| compound | case | theory | remark | initial-state In 1s binding-energy shift (relative to its element's mean in the defect-free film) [eV] | initial-state In 1s binding-energy shift (relative to the same atom without the defect) [eV] |
|---|---|---|---|---|---|
| low-density amorphous structure of InGaZnO4 at 4.75 grams per cubic centimetre | In atom (neighbours O at 2.04, 2.16, 2.16 and 2.24 Å; H at 1.82 Å; nearest metal In at 3.04 Å; 1.66 Å from the defect) at an O vacancy holding one H (charge +1; as H on metal; the missing O was bonded to 2 In and 1 Zn; nearest metals In at 1.7 Å, In at 2.4 Å, Ga at 3.1 Å, Zn at 3.3 Å and In at 3.6 Å) | r2SCAN meta-GGA | not checked against measurements; a learned potential made the glass; without the cell's charged background, about 0.2 eV higher per unit of positive charge; with the core hole its sign may differ | 0.32 | 0.06 |
| a-In–Ga–Zn–O with cation ratio In:Ga:Zn = 2:1:1 | In atom (bonded to 6 O; 3.98 Å from the defect) at an O vacancy holding one H (charge -1; as H on metal; the missing O was bonded to 2 Ga and 1 Zn; nearest metals Ga at 1.7 Å, Ga at 1.9 Å, Zn at 2.4 Å, Ga at 2.6 Å and Ga at 3.7 Å) | r2SCAN meta-GGA | not checked against measurements; a learned potential made the glass; the structure isn't a minimum in HSE06; metals trap two of the electrons, and in HSE06 such forms are almost never as stable as charge +1; without the cell's charged background, about 0.2 eV higher per unit of positive charge; with the core hole its sign may differ | -0.19 | 0.09 |
| amorphous In-Zn oxide (In:Zn = 1:1) | In atom (bonded to 5 O and 1 H; to 6 O without the defect; 2.20 Å from the defect) at an O vacancy holding one H (charge +1; as H on metal; the missing O was bonded to 3 In and 1 Zn; nearest metals Zn at 2.0 Å, In at 2.2 Å, In at 2.2 Å, In at 2.7 Å and Zn at 3.3 Å) | r2SCAN meta-GGA | not checked against measurements; a learned potential made the glass; without the cell's charged background, about 0.2 eV higher per unit of positive charge; with the core hole its sign may differ | -0.02 | 0.42 |
| amorphous InGaO_x (In/Ga = 3/1) | In atom (bonded to 6 O; 2.74 Å from the defect) at interstitial H (charge -1; as a hydroxyl; nearest metals In at 2.5 Å, In at 2.7 Å, In at 2.7 Å, In at 2.7 Å and In at 2.8 Å) | r2SCAN meta-GGA | not checked against measurements; a learned potential made the glass; it may ionize in a larger cell; metals trap two of the electrons, and in HSE06 such forms are almost never as stable as charge +1; without the cell's charged background, about 0.2 eV higher per unit of positive charge; with the core hole its sign may differ | 0.26 | 0.12 |
| amorphous In-Ga-Zn oxide (In:Ga:Zn = 2:2:1) | In atom (bonded to 5 O; 3.71 Å from the defect) at interstitial H (charge -1; as H on metal; nearest metals In at 1.8 Å, Ga at 2.7 Å, In at 2.9 Å, Ga at 3.3 Å and Ga at 3.7 Å) | r2SCAN meta-GGA | not checked against measurements; a learned potential made the glass; usually not the lowest form at this charge; includes a lasting rearrangement of the glass; without the cell's charged background, about 0.2 eV higher per unit of positive charge; with the core hole its sign may differ | 0.32 | 0.05 |
| amorphous InGaO_x (In/Ga = 2/1) | In atom (bonded to 5 O; 3.15 Å from the defect) at an O vacancy holding two H (charge +2; as one H on metal and a hydroxyl; the missing O was bonded to 3 In and 1 Ga; nearest metals In at 2.1 Å, Ga at 2.1 Å, In at 2.4 Å, In at 2.6 Å and In at 3.3 Å) | r2SCAN meta-GGA | not checked against measurements; a learned potential made the glass; without the cell's charged background, about 0.2 eV higher per unit of positive charge; with the core hole its sign may differ | -0.06 | 0.07 |
| a-In–Ga–Zn–O with cation ratio In:Ga:Zn = 5:1:3 | In atom (bonded to 6 O; 3.59 Å from the defect) at an O vacancy holding one H (charge -1; as H on metal; the missing O was bonded to 1 Ga and 2 Zn; nearest metals In at 1.6 Å, In at 1.8 Å, Zn at 1.9 Å, Zn at 3.5 Å and In at 3.6 Å) | r2SCAN meta-GGA | not checked against measurements; a learned potential made the glass; it may ionize in a larger cell; metals trap two of the electrons, and in HSE06 such forms are almost never as stable as charge +1; without the cell's charged background, about 0.2 eV higher per unit of positive charge; with the core hole its sign may differ | 0.05 | -0.02 |
| a-In–Ga–Zn–O with cation ratio In:Ga:Zn = 10:1:1 | In atom (bonded to 5 O; 3.42 Å from the defect) at an O vacancy holding one H (charge +1; as H on metal; the missing O was bonded to 4 In; nearest metals In at 2.2 Å, In at 2.2 Å, In at 2.5 Å, In at 3.1 Å and Zn at 3.4 Å) | r2SCAN meta-GGA | not checked against measurements; a learned potential made the glass; without the cell's charged background, about 0.2 eV higher per unit of positive charge; with the core hole its sign may differ | -0.12 | 0.07 |
| amorphous In-Ga-Zn oxide (In:Ga:Zn = 1:3:2) | In atom (bonded to 5 O and 1 H; to 6 O without the defect; 2.04 Å from the defect) at an O vacancy holding one H (charge +1; as H on metal; the missing O was bonded to 2 In and 1 Ga; nearest metals Ga at 1.8 Å, In at 2.1 Å, In at 2.2 Å, Ga at 3.1 Å and Ga at 3.2 Å) | r2SCAN meta-GGA | not checked against measurements; a learned potential made the glass; without the cell's charged background, about 0.2 eV higher per unit of positive charge; with the core hole its sign may differ | 0.76 | 0.56 |
| a-In–Ga–Zn–O with cation ratio In:Ga:Zn = 2:1:2 | In atom (bonded to 5 O; 2.52 Å from the defect) at an O vacancy holding two H (charge +2; as one H on metal and a hydroxyl; the missing O was bonded to 3 In and 1 Ga; nearest metals Ga at 1.8 Å, In at 2.3 Å, In at 2.5 Å, In at 2.5 Å and Ga at 3.6 Å) | r2SCAN meta-GGA | not checked against measurements; a learned potential made the glass; without the cell's charged background, about 0.2 eV higher per unit of positive charge; with the core hole its sign may differ | 0.31 | 0.04 |
| a-In–Ga–Zn–O with cation ratio In:Ga:Zn = 4:1:1 | In atom (bonded to 6 O; 3.72 Å from the defect) at an O vacancy holding one H (charge -1; as H on metal; the missing O was bonded to 2 In, 1 Ga and 1 Zn; nearest metals Zn at 1.8 Å, In at 1.8 Å, Zn at 2.5 Å, In at 2.7 Å and In at 3.5 Å) | r2SCAN meta-GGA | not checked against measurements; a learned potential made the glass; it may ionize in a larger cell; metals trap two of the electrons, and in HSE06 such forms are almost never as stable as charge +1; without the cell's charged background, about 0.2 eV higher per unit of positive charge; with the core hole its sign may differ | -0.16 | 0.07 |
| a-In–Ga–Zn–O with cation ratio In:Ga:Zn = 5:1:6 | In atom (bonded to 5 O; 2.55 Å from the defect) at interstitial H (charge -1; as a hydroxyl; nearest metals Zn at 2.4 Å, Zn at 2.5 Å, In at 2.6 Å, In at 2.6 Å and In at 3.1 Å) | r2SCAN meta-GGA | not checked against measurements; a learned potential made the glass; it may ionize in a larger cell; metals trap two of the electrons, and in HSE06 such forms are almost never as stable as charge +1; includes a lasting rearrangement of the glass; without the cell's charged background, about 0.2 eV higher per unit of positive charge; with the core hole its sign may differ | 0.14 | 0.01 |
| amorphous In-Ga oxide (In:Ga = 1:5) | In atom (bonded to 6 O; 3.99 Å from the defect) at an O vacancy (charge 0; the missing O was bonded to 2 In and 2 Ga; nearest metals In at 2.0 Å, In at 2.0 Å, Ga at 2.1 Å, Ga at 2.5 Å and Ga at 3.1 Å) | r2SCAN meta-GGA | not checked against measurements; a learned potential made the glass; with the core hole its sign may differ | -0.34 | -0.02 |
| amorphous In-Zn oxide (In:Zn = 1:2) | In atom (bonded to 5 O; 3.21 Å from the defect) at an O vacancy holding one H (charge -1; as H on metal; the missing O was bonded to 1 In and 2 Zn; nearest metals Zn at 1.8 Å, Zn at 2.0 Å, In at 2.2 Å, In at 3.2 Å and Zn at 3.3 Å) | r2SCAN meta-GGA | not checked against measurements; a learned potential made the glass; it may ionize in a larger cell; metals trap two of the electrons, and in HSE06 such forms are almost never as stable as charge +1; without the cell's charged background, about 0.2 eV higher per unit of positive charge; with the core hole its sign may differ | 0.17 | -0.08 |
| a-In–Ga–Zn–O with cation ratio In:Ga:Zn = 1:1:4 | In atom (with a share of the trapped electrons; neighbours O at 2.08, 2.11 and 2.12 Å; nearest metal In at 2.76 Å; 3.77 Å from the defect) at interstitial H (charge -1; as a hydroxyl; nearest metals Zn at 2.4 Å, Zn at 2.4 Å, Ga at 3.1 Å, In at 3.4 Å and Ga at 3.4 Å) | r2SCAN meta-GGA | not checked against measurements; a learned potential made the glass; metals trap two of the electrons, and in HSE06 such forms are almost never as stable as charge +1; without the cell's charged background, about 0.2 eV higher per unit of positive charge; with the core hole its sign may differ | 0.11 | 0.47 |
| amorphous In-Zn oxide (In:Zn = 2:1) | In atom (neighbours O at 2.12, 2.18, 2.23, 2.28 and 2.30 Å; H at 1.91 Å; nearest metal In at 3.15 Å; 1.91 Å from the defect) at interstitial H (charge -1; as H on metal; nearest metals In at 1.9 Å, In at 1.9 Å, In at 3.0 Å, In at 3.1 Å and In at 3.4 Å) | r2SCAN meta-GGA | not checked against measurements; a learned potential made the glass; the structure isn't a minimum in HSE06; usually not the lowest form at this charge; without the cell's charged background, about 0.2 eV higher per unit of positive charge; with the core hole its sign may differ | 0.07 | -0.21 |
| a-In–Ga–Zn–O with cation ratio In:Ga:Zn = 1:2:1 | In atom (bonded to 5 O; 2.83 Å from the defect) at interstitial H (charge -1; as H on metal; nearest metals Ga at 1.5 Å, Ga at 2.7 Å, In at 2.8 Å, Ga at 3.0 Å and Ga at 3.0 Å) | r2SCAN meta-GGA | not checked against measurements; a learned potential made the glass; usually not the lowest form at this charge; includes a lasting rearrangement of the glass; without the cell's charged background, about 0.2 eV higher per unit of positive charge; with the core hole its sign may differ | 0.30 | 0.19 |
| amorphous In-Ga-Zn oxide (In:Ga:Zn = 3:1:1) | In atom (bonded to 6 O; 2.55 Å from the defect) at an O vacancy holding two H (charge +2; as one H on metal and a hydroxyl; the missing O was bonded to 3 In; nearest metals In at 1.8 Å, In at 2.5 Å, In at 2.7 Å, Zn at 3.3 Å and In at 3.5 Å) | r2SCAN meta-GGA | not checked against measurements; a learned potential made the glass; without the cell's charged background, about 0.2 eV higher per unit of positive charge; with the core hole its sign may differ | -0.17 | 0.12 |
| amorphous InZnO_x (In/Zn = 1/3) | In atom (bonded to 5 O; to 6 O without the defect; 2.69 Å from the defect) at an O vacancy (charge 0; the missing O was bonded to 2 In and 2 Zn; nearest metals In at 1.4 Å, Zn at 2.1 Å, In at 2.7 Å, Zn at 3.2 Å and Zn at 3.3 Å) | r2SCAN meta-GGA | not checked against measurements; a learned potential made the glass; includes a lasting rearrangement of the glass; with the core hole its sign may differ | 0.34 | 0.24 |
| a-In–Ga–Zn–O with cation ratio In:Ga:Zn = 3:1:2 | In atom (bonded to 6 O; 3.60 Å from the defect) at interstitial H (charge -1; as H on metal; nearest metals Zn at 1.7 Å, Zn at 1.7 Å, In at 3.0 Å, In at 3.2 Å and Ga at 3.3 Å) | r2SCAN meta-GGA | not checked against measurements; a learned potential made the glass; the structure isn't a minimum in HSE06; usually not the lowest form at this charge; includes a lasting rearrangement of the glass; without the cell's charged background, about 0.2 eV higher per unit of positive charge; with the core hole its sign may differ | -0.70 | -0.21 |
| amorphous In2O3 | In atom (neighbours O at 2.12, 2.15, 2.30, 2.33, 2.39 and 2.54 Å; H at 1.84 Å; nearest metal In at 3.14 Å; 1.84 Å from the defect) at an O vacancy holding two H (charge 0; as two H on metals; the missing O was bonded to 4 In; nearest metals In at 2.0 Å, In at 2.2 Å, In at 2.3 Å, In at 2.6 Å and In at 3.7 Å) | r2SCAN meta-GGA | not checked against measurements; a learned potential made the glass; with the core hole its sign may differ | 0.47 | -0.07 |